Benchmark for ScTaN2 (P63/mmc)

Lattice constant c
- calculated, DFT (r2SCAN): 10.62 Å
- calculated, DFT-PBE: 10.61 Å
- calculated, DFT-PBEsol: 10.52 Å
- measured: 10.569 Å (ScMN2-type (inverse MAX phase), powder X-ray diffraction)

Lattice constant a
- calculated, DFT-PBEsol: 3.048 Å
- calculated, DFT (r2SCAN): 3.064 Å
- calculated, DFT-PBE: 3.072 Å
- measured: 3.053 Å (ScMN2-type (inverse MAX phase), powder X-ray diffraction)